Computed values

Task: estimate the r2SCAN result for SrCa2MgAu4 [R-3m].
Answer: average Bader charge of Sr 1.38 e, average Bader charge of Ca 1.39 e, average Bader charge of Mg 1.53 e and average Bader charge of Au -1.42 e

Q: What does r2SCAN give for cubic Ni20Ti3B6 [Fm-3m]?
A: The elastic tensor component C11 is 377 GPa, the elastic tensor component C12 is 182 GPa and the elastic tensor component C44 is 103 GPa.

Task: estimate the r2SCAN+rVV10 result for monoclinic IrNaCl4 [C2/m].
Answer: formation energy -1.18 eV/atom

Q: What does r2SCAN give for monoclinic Zn3Au2Pt2 [C2/m]?
A: The density of states at the Fermi level is 0.25 per eV per atom.